First-principles data

CaGeF6 in R-3, no. 148, in the SrGeF6 lattice by DFT (r2SCAN) (remark: without LO-TO splitting) -> highest-frequency Γ mode without LO–TO splitting 646 1/cm